Hf3Si3N8 (space group R3) | PBEsol | electron effective mass 0.94 m_e
tetragonal TiZrSn2O6 (space group P4mm, no. 99) | PBE | formation energy per atom -2.38 eV atom⁻¹